Simulation summary

| formula | theory | remark | reaction energy (each species adsorbed separately) [eV] |
|---|---|---|---|
| dissociation of adsorbed Mo(OH) into Mo* and OH* on Mo(111) | RPBE//rev-vdW-DF2 | this method puts whole depositions too far uphill | 0.37 |
| CCCCC* dissociation into CCC* and C2* on Ru(0001) | rev-vdW-DF2 | not checked against measurements | -0.16 |